crystal, space group, case, theory, remark, total magnetic moment per cell [Bohr magnetons], largest atomic spin magnetic moment [Bohr magnetons]
rutile (titanium dioxide), -, "Ag_Ti defect, 1 out of 16", AM05, -, 0.999, 0.305
In3Ga2AlN6, "P3m1, no. 156", "V_N^{0} defect (site 2 of 6), 36-site supercell", DFT-PBEsol, doubtful, 0.124, 0.009
lithium hafnate, "C2/m, no. 12", "Nb_Hf defect, 25% Nb doping", DFT-PBE, doubtful, 0.965, 0.518
TaVO5, "Pnma, no. 62", "Sn_Ta defect, 1 out of 4", DFT-PBEsol, "doubtful: the moment doesn't fit the electron count, so bands are partly filled on this k-mesh", 0.840, 0.178
zinc-blende InSb, F-43m, "Cd substituting for In, 1 in 16", DFT-PBEsol, doubtful, 0.088, 0.004
Ba2OI2, "Ibam, no. 72", "Te_I defect, 25% Te doping", PBE+D3, -, 1, 0.296
ordered Mg0.5Zn0.5O, "P-4m2, no. 115", "Au_Mg defect, 1-in-8 doping, with +2% equibiaxial strain parallel to (001)", vdW-DF-C09, -, 1, 0.333
ordered Ga0.5Al0.5As, "P3m1, no. 156", "V_As^{0} defect (site 2 of 6), 36-site supercell", DFT-PBE, doubtful, 0.250, 0.019